## non-crystalline In–Ga–Zn oxide with [In]:[Ga]:[Zn] = 2:3:1, O atom (bonded to 1 In and 2 Ga; 3.50 Å from the defect) at an O vacancy holding one H (charge +1; as H on metal; the missing O was bonded to 2 Ga and 1 Zn; nearest metals Ga at 1.7 Å, Ga at 1.7 Å, Zn at 2.6 Å, Ga at 3.5 Å and Zn at 3.5 Å)
r2SCAN meta-GGA results
remark: not checked against measurements; a learned potential made the glass; includes a lasting rearrangement of the glass; without the cell's charged background, about 0.2 eV higher per unit of positive charge; with the core hole its sign may differ
O 1s binding energy shift in the initial-state approximation, relative to the O mean in the pristine film: -0.17 eV
initial-state O 1s core-level binding energy shift relative to the same atom in the defect-free structure: 0.06 eV

## amorphous InGaO_x (In/Ga = 1/5), O atom (bonded to 3 Ga; 3.66 Å from the defect) at an O vacancy (charge 0; the missing O was bonded to 3 Ga; nearest metals Ga at 1.4 Å, Ga at 1.6 Å, Ga at 2.8 Å, Ga at 3.2 Å and Ga at 3.4 Å)
r2SCAN meta-GGA results
remark: not checked against measurements; a learned potential made the glass; with the core hole its sign may differ
O 1s binding energy shift in the initial-state approximation, relative to the O mean in the pristine film: -0.09 eV
initial-state O 1s core-level binding energy shift relative to the same atom in the defect-free structure: -0.12 eV

## amorphous Ga-Zn oxide (Ga:Zn = 5:1), O atom (bonded to 2 Ga and 1 Zn; 3.21 Å from the defect) (the higher in shift of 2 such) at an O vacancy holding one H (charge -1; as H on metal; the missing O was bonded to 3 Ga; nearest metals Ga at 1.6 Å, Ga at 1.7 Å, Ga at 2.1 Å, Ga at 3.2 Å and Ga at 3.6 Å)
r2SCAN meta-GGA results
remark: not checked against measurements; a learned potential made the glass; metals trap two of the electrons; without the cell's charged background, about 0.2 eV higher per unit of positive charge; with the core hole its sign may differ
O 1s binding energy shift in the initial-state approximation, relative to the O mean in the pristine film: 0.17 eV
initial-state O 1s core-level binding energy shift relative to the same atom in the defect-free structure: -0.08 eV

## amorphous phase of InGaZnO4 (3 K/ps quench), O atom (bonded to 2 In and 1 Ga; 2.79 Å from the defect) at an O vacancy (charge 0; the missing O was bonded to 2 In and 1 Ga; nearest metals In at 1.4 Å, In at 2.3 Å, Ga at 2.4 Å, In at 3.1 Å and Zn at 3.2 Å)
r2SCAN meta-GGA results
remark: not checked against measurements; a learned potential made the glass; with the core hole its sign may differ
O 1s binding energy shift in the initial-state approximation, relative to the O mean in the pristine film: 0.04 eV
initial-state O 1s core-level binding energy shift relative to the same atom in the defect-free structure: 0.27 eV

## non-crystalline In–Ga–Zn oxide with [In]:[Ga]:[Zn] = 3:1:1, O atom (bonded to 4 In; 2.64 Å from the defect) at an O vacancy (charge 0; the missing O was bonded to 3 In and 1 Zn; nearest metals In at 2.0 Å, In at 2.1 Å, Zn at 2.5 Å, In at 2.7 Å and Zn at 2.9 Å)
r2SCAN meta-GGA results
remark: not checked against measurements; a learned potential made the glass; it may ionize in a larger cell; with the core hole its sign may differ
O 1s binding energy shift in the initial-state approximation, relative to the O mean in the pristine film: 0.49 eV
initial-state O 1s core-level binding energy shift relative to the same atom in the defect-free structure: 0.19 eV

## amorphous Ga-Zn oxide (Ga:Zn = 1:2), O atom (bonded to 1 Ga and 2 Zn; 3.84 Å from the defect) at an O vacancy (charge 0; the missing O was bonded to 4 Zn; nearest metals Zn at 1.7 Å, Zn at 1.8 Å, Zn at 2.0 Å, Zn at 3.1 Å and Zn at 3.3 Å)
r2SCAN meta-GGA results
remark: not checked against measurements; a learned potential made the glass; with the core hole its sign may differ
O 1s binding energy shift in the initial-state approximation, relative to the O mean in the pristine film: 0.10 eV
initial-state O 1s core-level binding energy shift relative to the same atom in the defect-free structure: -0.21 eV

## amorphous In-Ga-Zn oxide (In:Ga:Zn = 1:4:1), O atom (bonded to 2 In and 1 Zn; to 2 In, 1 Ga and 1 Zn without the defect; 3.75 Å from the defect) at interstitial H (charge +1; as a hydroxyl; nearest metals Ga at 2.3 Å, In at 2.8 Å, Ga at 3.0 Å, Zn at 3.1 Å and Ga at 3.2 Å)
r2SCAN meta-GGA results
remark: not checked against measurements; a learned potential made the glass; includes a lasting rearrangement of the glass; without the cell's charged background, about 0.2 eV higher per unit of positive charge; with the core hole its sign may differ
O 1s binding energy shift in the initial-state approximation, relative to the O mean in the pristine film: -0.62 eV
initial-state O 1s core-level binding energy shift relative to the same atom in the defect-free structure: -0.11 eV

## non-crystalline In–Ga–Zn oxide with [In]:[Ga]:[Zn] = 5:1:6, O atom (bonded to 2 In and 2 Zn; 3.52 Å from the defect) at interstitial H (charge +1; as a hydroxyl; nearest metals Zn at 2.4 Å, In at 2.5 Å, In at 2.6 Å, In at 2.7 Å and In at 3.0 Å)
r2SCAN meta-GGA results
remark: not checked against measurements; a learned potential made the glass; the structure isn't a minimum in HSE06; without the cell's charged background, about 0.2 eV higher per unit of positive charge; with the core hole its sign may differ
O 1s binding energy shift in the initial-state approximation, relative to the O mean in the pristine film: -0.02 eV
initial-state O 1s core-level binding energy shift relative to the same atom in the defect-free structure: 0.12 eV

## amorphous In-Zn oxide (In:Zn = 1:3), O atom (bonded to 2 In and 2 Zn; 3.73 Å from the defect) at an O vacancy holding one H (charge -1; as H on metal; the missing O was bonded to 3 In and 1 Zn; nearest metals Zn at 1.8 Å, In at 1.9 Å, Zn at 2.0 Å, In at 2.8 Å and In at 3.7 Å)
r2SCAN meta-GGA results
remark: not checked against measurements; a learned potential made the glass; it may ionize in a larger cell; metals trap two of the electrons, and in HSE06 such forms are almost never as stable as charge +1; includes a lasting rearrangement of the glass; without the cell's charged background, about 0.2 eV higher per unit of positive charge; with the core hole its sign may differ
O 1s binding energy shift in the initial-state approximation, relative to the O mean in the pristine film: -0.15 eV
initial-state O 1s core-level binding energy shift relative to the same atom in the defect-free structure: -0.19 eV

## amorphous InGaO_x (In/Ga = 1/2), O atom (bonded to 3 Ga; 3.52 Å from the defect) at an O vacancy holding one H (charge +1; as H on metal; the missing O was bonded to 1 In and 3 Ga; nearest metals Ga at 1.9 Å, Ga at 1.9 Å, Ga at 2.2 Å, In at 2.3 Å and Ga at 3.4 Å)
r2SCAN meta-GGA results
remark: not checked against measurements; a learned potential made the glass; without the cell's charged background, about 0.2 eV higher per unit of positive charge; with the core hole its sign may differ
O 1s binding energy shift in the initial-state approximation, relative to the O mean in the pristine film: -0.03 eV
initial-state O 1s core-level binding energy shift relative to the same atom in the defect-free structure: 0.04 eV

## amorphous InGaO_x (In/Ga = 2/1), O atom (bonded to 1 In and 2 Ga; 2.76 Å from the defect) at an O vacancy holding one H (charge +1; as H on metal; the missing O was bonded to 2 In and 2 Ga; nearest metals Ga at 1.8 Å, In at 2.2 Å, Ga at 2.3 Å, In at 2.4 Å and Ga at 3.4 Å)
r2SCAN meta-GGA results
remark: not checked against measurements; a learned potential made the glass; the structure isn't a minimum in HSE06; without the cell's charged background, about 0.2 eV higher per unit of positive charge; with the core hole its sign may differ
O 1s binding energy shift in the initial-state approximation, relative to the O mean in the pristine film: -0.30 eV
initial-state O 1s core-level binding energy shift relative to the same atom in the defect-free structure: -0.02 eV

## amorphous In2O3, O atom (bonded to 3 In; to 4 In without the defect; 2.57 Å from the defect) at two interstitial H from a split H2 (charge 0; as one H on metal and a hydroxyl; the metals nearest to either H are In at 1.9 Å, In at 2.1 Å, In at 2.6 Å, In at 2.6 Å and In at 3.1 Å)
r2SCAN meta-GGA results
remark: not checked against measurements; a learned potential made the glass; includes a lasting rearrangement of the glass; with the core hole its sign may differ
O 1s binding energy shift in the initial-state approximation, relative to the O mean in the pristine film: -0.10 eV
initial-state O 1s core-level binding energy shift relative to the same atom in the defect-free structure: -0.63 eV

## amorphous Ga2O3, O atom (bonded to 3 Ga; 3.63 Å from the defect) at interstitial H (charge -1; as a hydroxyl; nearest metals Ga at 2.5 Å, Ga at 2.5 Å, Ga at 2.8 Å, Ga at 2.9 Å and Ga at 3.1 Å)
r2SCAN meta-GGA results
remark: not checked against measurements; a learned potential made the glass; metals trap two of the electrons; without the cell's charged background, about 0.2 eV higher per unit of positive charge; with the core hole its sign may differ
O 1s binding energy shift in the initial-state approximation, relative to the O mean in the pristine film: -0.17 eV
initial-state O 1s core-level binding energy shift relative to the same atom in the defect-free structure: -0.50 eV

## non-crystalline In–Ga–Zn oxide with [In]:[Ga]:[Zn] = 1:1:2, O atom (bonded to 1 Ga and 2 Zn; 2.99 Å from the defect) at an O vacancy with one H 2.2 Å away (charge -1; as H on metal; the missing O was bonded to 2 Ga and 1 Zn; the metals nearest to the vacant site are Ga at 1.6 Å, Zn at 1.7 Å, Ga at 2.7 Å, Zn at 3.1 Å and Zn at 3.2 Å)
r2SCAN meta-GGA results
remark: not checked against measurements; a learned potential made the glass; metals trap two of the electrons, and in HSE06 such forms are almost never as stable as charge +1; includes a lasting rearrangement of the glass; without the cell's charged background, about 0.2 eV higher per unit of positive charge; with the core hole its sign may differ
O 1s binding energy shift in the initial-state approximation, relative to the O mean in the pristine film: -0.29 eV
initial-state O 1s core-level binding energy shift relative to the same atom in the defect-free structure: -0.02 eV

## non-crystalline In–Ga–Zn oxide with [In]:[Ga]:[Zn] = 4:1:1, O atom (bonded to 2 In and 1 Ga; 3.20 Å from the defect) at an O vacancy (charge 0; the missing O was bonded to 3 In; nearest metals In at 1.7 Å, In at 2.1 Å, In at 2.5 Å, In at 3.1 Å and In at 3.1 Å)
r2SCAN meta-GGA results
remark: not checked against measurements; a learned potential made the glass; it may ionize in a larger cell; with the core hole its sign may differ
O 1s binding energy shift in the initial-state approximation, relative to the O mean in the pristine film: 0.16 eV
initial-state O 1s core-level binding energy shift relative to the same atom in the defect-free structure: 0.08 eV

## non-crystalline In–Ga–Zn oxide with [In]:[Ga]:[Zn] = 2:1:2, O atom (bonded to 2 In and 1 Zn; 3.99 Å from the defect) at an O vacancy holding one H (charge -1; as H on metal; the missing O was bonded to 1 In, 1 Ga and 1 Zn; nearest metals Ga at 1.5 Å, Zn at 1.9 Å, In at 2.0 Å, Zn at 3.4 Å and Zn at 3.7 Å)
r2SCAN meta-GGA results
remark: not checked against measurements; a learned potential made the glass; it may ionize in a larger cell; metals trap two of the electrons, and in HSE06 such forms are almost never as stable as charge +1; without the cell's charged background, about 0.2 eV higher per unit of positive charge; with the core hole its sign may differ
O 1s binding energy shift in the initial-state approximation, relative to the O mean in the pristine film: -0.29 eV
initial-state O 1s core-level binding energy shift relative to the same atom in the defect-free structure: -0.13 eV

## amorphous Ga-Zn oxide (Ga:Zn = 1:5), O atom (bonded to 4 Zn; 3.08 Å from the defect) at an O vacancy holding two H (charge 0; as two H on metals; the missing O was bonded to 1 Ga and 3 Zn; nearest metals Zn at 1.6 Å, Ga at 2.0 Å, Zn at 2.2 Å, Zn at 2.3 Å and Ga at 3.3 Å)
r2SCAN meta-GGA results
remark: not checked against measurements; a learned potential made the glass; with the core hole its sign may differ
O 1s binding energy shift in the initial-state approximation, relative to the O mean in the pristine film: 0.04 eV
initial-state O 1s core-level binding energy shift relative to the same atom in the defect-free structure: 0.11 eV

## amorphous InZnO_x (In/Zn = 1/2), O atom (bonded to 1 In and 3 Zn; 3.40 Å from the defect) at interstitial H (charge -1; as a hydroxyl; nearest metals Zn at 2.4 Å, Zn at 2.5 Å, Zn at 2.5 Å, Zn at 2.5 Å and In at 3.1 Å)
r2SCAN meta-GGA results
remark: not checked against measurements; a learned potential made the glass; it may ionize in a larger cell; metals trap two of the electrons, and in HSE06 such forms are almost never as stable as charge +1; includes a lasting rearrangement of the glass; without the cell's charged background, about 0.2 eV higher per unit of positive charge; with the core hole its sign may differ
O 1s binding energy shift in the initial-state approximation, relative to the O mean in the pristine film: -0.08 eV
initial-state O 1s core-level binding energy shift relative to the same atom in the defect-free structure: -0.30 eV

## amorphous Ga-Zn oxide (Ga:Zn = 1:1), O atom (bonded to 2 Ga and 1 Zn; 2.93 Å from the defect) at an O vacancy (charge 0; the missing O was bonded to 2 Ga and 1 Zn; nearest metals Ga at 1.5 Å, Ga at 1.7 Å, Zn at 2.5 Å, Ga at 3.5 Å and Ga at 3.8 Å)
r2SCAN meta-GGA results
remark: not checked against measurements; a learned potential made the glass; with the core hole its sign may differ
O 1s binding energy shift in the initial-state approximation, relative to the O mean in the pristine film: 0.32 eV
initial-state O 1s core-level binding energy shift relative to the same atom in the defect-free structure: 0.40 eV

## amorphous In-Ga oxide (In:Ga = 1:1), O atom (bonded to 2 In and 1 Ga; 2.77 Å from the defect) at an O vacancy holding one H (charge +1; as H on metal; the missing O was bonded to 1 In and 2 Ga; nearest metals Ga at 1.6 Å, In at 2.1 Å, Ga at 2.1 Å, In at 3.5 Å and Ga at 3.7 Å)
r2SCAN meta-GGA results
remark: not checked against measurements; a learned potential made the glass; without the cell's charged background, about 0.2 eV higher per unit of positive charge; with the core hole its sign may differ
O 1s binding energy shift in the initial-state approximation, relative to the O mean in the pristine film: -0.33 eV
initial-state O 1s core-level binding energy shift relative to the same atom in the defect-free structure: 0.15 eV

## amorphous GaZnO_x (Ga/Zn = 2/1), O atom (bonded to 2 Ga and 1 Zn; 3.24 Å from the defect) at an O vacancy with two H 3.4 and 5.8 Å away (charge +2; as one H on metal and a hydroxyl; the missing O was bonded to 2 Ga and 1 Zn; the metals nearest to the vacant site are Ga at 1.7 Å, Ga at 2.0 Å, Zn at 2.2 Å, Ga at 3.3 Å and Zn at 3.4 Å)
r2SCAN meta-GGA results
remark: not checked against measurements; a learned potential made the glass; includes a lasting rearrangement of the glass; without the cell's charged background, about 0.2 eV higher per unit of positive charge; with the core hole its sign may differ
O 1s binding energy shift in the initial-state approximation, relative to the O mean in the pristine film: 0.18 eV
initial-state O 1s core-level binding energy shift relative to the same atom in the defect-free structure: 0.07 eV

## non-crystalline In–Ga–Zn oxide with [In]:[Ga]:[Zn] = 5:1:3, O atom (bonded to 2 In and 2 Zn; 3.74 Å from the defect) at an O vacancy with one H 3.8 Å away (charge -1; as H on metal; the missing O was bonded to 1 Ga and 2 Zn; the metals nearest to the vacant site are In at 1.6 Å, In at 1.8 Å, Zn at 1.9 Å, Zn at 3.5 Å and In at 3.6 Å)
r2SCAN meta-GGA results
remark: not checked against measurements; a learned potential made the glass; it may ionize in a larger cell; metals trap two of the electrons, and in HSE06 such forms are almost never as stable as charge +1; without the cell's charged background, about 0.2 eV higher per unit of positive charge; with the core hole its sign may differ
O 1s binding energy shift in the initial-state approximation, relative to the O mean in the pristine film: -0.06 eV
initial-state O 1s core-level binding energy shift relative to the same atom in the defect-free structure: -0.32 eV

## amorphous In-Zn oxide (In:Zn = 5:1), O atom (bonded to 3 In and 1 Zn; to 3 In without the defect; 2.70 Å from the defect) at an O vacancy (charge +2; the missing O was bonded to 2 In and 2 Zn; nearest metals Zn at 2.3 Å, In at 2.4 Å, In at 2.4 Å, Zn at 2.7 Å and In at 3.8 Å)
r2SCAN meta-GGA results
remark: not checked against measurements; a learned potential made the glass; without the cell's charged background, about 0.2 eV higher per unit of positive charge; with the core hole its sign may differ
O 1s binding energy shift in the initial-state approximation, relative to the O mean in the pristine film: 0.39 eV
initial-state O 1s core-level binding energy shift relative to the same atom in the defect-free structure: 0.87 eV

## amorphous InZnO_x (In/Zn = 2/1), O atom (bonded to 2 In and 1 Zn; to 3 In and 1 Zn without the defect; 2.88 Å from the defect) at an O vacancy holding one H (charge +1; as H on metal; the missing O was bonded to 3 In; nearest metals In at 1.7 Å, In at 2.0 Å, In at 3.3 Å, Zn at 3.5 Å and In at 3.6 Å)
r2SCAN meta-GGA results
remark: not checked against measurements; a learned potential made the glass; includes a lasting rearrangement of the glass; without the cell's charged background, about 0.2 eV higher per unit of positive charge; with the core hole its sign may differ
O 1s binding energy shift in the initial-state approximation, relative to the O mean in the pristine film: -0.03 eV
initial-state O 1s core-level binding energy shift relative to the same atom in the defect-free structure: -0.23 eV

## non-crystalline In–Ga–Zn oxide with [In]:[Ga]:[Zn] = 1:3:6, O atom (bonded to 2 Ga and 1 Zn; 3.66 Å from the defect) at an O vacancy with one H 2.3 Å away (charge -1; as H on metal; the missing O was bonded to 1 Ga and 3 Zn; the metals nearest to the vacant site are Ga at 1.5 Å, Zn at 1.7 Å, Zn at 1.7 Å, Zn at 2.6 Å and In at 3.4 Å)
r2SCAN meta-GGA results
remark: not checked against measurements; a learned potential made the glass; metals trap two of the electrons, and in HSE06 such forms are almost never as stable as charge +1; without the cell's charged background, about 0.2 eV higher per unit of positive charge; with the core hole its sign may differ
O 1s binding energy shift in the initial-state approximation, relative to the O mean in the pristine film: 0.45 eV
initial-state O 1s core-level binding energy shift relative to the same atom in the defect-free structure: -0.02 eV

## non-crystalline In–Ga–Zn oxide with [In]:[Ga]:[Zn] = 10:1:1, O atom (bonded to 3 In; 2.96 Å from the defect) at an O vacancy holding one H (charge +1; as H on metal; the missing O was bonded to 4 In; nearest metals In at 2.1 Å, In at 2.1 Å, In at 2.5 Å, In at 2.9 Å and Zn at 3.7 Å)
r2SCAN meta-GGA results
remark: not checked against measurements; a learned potential made the glass; without the cell's charged background, about 0.2 eV higher per unit of positive charge; with the core hole its sign may differ
O 1s binding energy shift in the initial-state approximation, relative to the O mean in the pristine film: -0.05 eV
initial-state O 1s core-level binding energy shift relative to the same atom in the defect-free structure: 0.22 eV

## non-crystalline In–Ga–Zn oxide with [In]:[Ga]:[Zn] = 2:1:3, O atom (bonded to 2 Ga and 1 Zn; to 1 In, 2 Ga and 1 Zn without the defect; 3.91 Å from the defect) at interstitial H (charge -1; as a hydroxyl; nearest metals Zn at 2.6 Å, Zn at 2.6 Å, In at 2.6 Å, In at 2.8 Å and In at 2.8 Å)
r2SCAN meta-GGA results
remark: not checked against measurements; a learned potential made the glass; it may ionize in a larger cell; metals trap two of the electrons, and in HSE06 such forms are almost never as stable as charge +1; includes a lasting rearrangement of the glass; without the cell's charged background, about 0.2 eV higher per unit of positive charge; with the core hole its sign may differ
O 1s binding energy shift in the initial-state approximation, relative to the O mean in the pristine film: 0.11 eV
initial-state O 1s core-level binding energy shift relative to the same atom in the defect-free structure: -0.29 eV

## amorphous InZnO_x (In/Zn = 1/5), O atom (neighbours Zn at 1.92 Å (which has 3 O), Zn at 1.94 Å (4 O), In at 2.13 Å (6 O); 3.17 Å from the defect) at interstitial H (charge -1; as H on metal; nearest metals Zn at 1.7 Å, Zn at 1.7 Å, Zn at 1.7 Å, Zn at 3.3 Å and Zn at 3.4 Å)
r2SCAN meta-GGA results
remark: not checked against measurements; a learned potential made the glass; usually not the lowest form at this charge; without the cell's charged background, about 0.2 eV higher per unit of positive charge; with the core hole its sign may differ
O 1s binding energy shift in the initial-state approximation, relative to the O mean in the pristine film: -0.61 eV
initial-state O 1s core-level binding energy shift relative to the same atom in the defect-free structure: -0.66 eV

## non-crystalline In–Ga–Zn oxide with [In]:[Ga]:[Zn] = 1:2:1, O atom (bonded to 1 In and 2 Ga; 3.10 Å from the defect) at an O vacancy holding one H (charge -1; as H on metal; the missing O was bonded to 1 In, 1 Ga and 1 Zn; nearest metals In at 1.6 Å, Zn at 1.9 Å, Ga at 2.1 Å, Ga at 3.1 Å and Ga at 3.3 Å)
r2SCAN meta-GGA results
remark: not checked against measurements; a learned potential made the glass; it may ionize in a larger cell; metals trap two of the electrons, and in HSE06 such forms are almost never as stable as charge +1; includes a lasting rearrangement of the glass; without the cell's charged background, about 0.2 eV higher per unit of positive charge; with the core hole its sign may differ
O 1s binding energy shift in the initial-state approximation, relative to the O mean in the pristine film: 0.14 eV
initial-state O 1s core-level binding energy shift relative to the same atom in the defect-free structure: -0.43 eV

## non-crystalline In–Ga–Zn oxide with [In]:[Ga]:[Zn] = 1:3:2, O atom (bonded to 1 In, 1 Ga and 2 Zn; 3.36 Å from the defect) at an O vacancy (charge 0; the missing O was bonded to 1 In and 2 Ga; nearest metals Ga at 1.8 Å, In at 1.8 Å, Ga at 2.8 Å, Ga at 3.3 Å and Zn at 3.3 Å)
r2SCAN meta-GGA results
remark: not checked against measurements; a learned potential made the glass; with the core hole its sign may differ
O 1s binding energy shift in the initial-state approximation, relative to the O mean in the pristine film: 0.57 eV
initial-state O 1s core-level binding energy shift relative to the same atom in the defect-free structure: -0.11 eV

## amorphous InGaO_x (In/Ga = 3/1), O atom (of a hydroxyl; neighbours Ga at 2.04 Å (which has 5 O), In at 2.17 Å (5 O), In at 2.49 Å (5 O); H at 1.002 Å; 1.0 Å from the defect) at an O vacancy holding two H (charge +2; as one H on metal and a hydroxyl; the missing O was bonded to 3 In and 1 Ga; nearest metals Ga at 2.0 Å, In at 2.1 Å, In at 2.2 Å, In at 2.4 Å and In at 3.6 Å)
r2SCAN meta-GGA results
remark: not checked against measurements; a learned potential made the glass; without the cell's charged background, about 0.2 eV higher per unit of positive charge; with the core hole its sign may differ
O 1s binding energy shift in the initial-state approximation, relative to the O mean in the pristine film: 0.70 eV
initial-state O 1s core-level binding energy shift relative to the same atom in the defect-free structure: 0.88 eV

## non-crystalline In–Ga–Zn oxide with [In]:[Ga]:[Zn] = 3:2:1, O atom (bonded to 2 In and 2 Ga; 2.64 Å from the defect) at an O vacancy holding one H (charge +1; as H on metal; the missing O was bonded to 1 In, 1 Ga and 1 Zn; nearest metals Ga at 1.8 Å, Zn at 1.9 Å, In at 2.3 Å, Ga at 3.2 Å and Ga at 3.5 Å)
r2SCAN meta-GGA results
remark: not checked against measurements; a learned potential made the glass; without the cell's charged background, about 0.2 eV higher per unit of positive charge; with the core hole its sign may differ
O 1s binding energy shift in the initial-state approximation, relative to the O mean in the pristine film: 0.01 eV
initial-state O 1s core-level binding energy shift relative to the same atom in the defect-free structure: 0.02 eV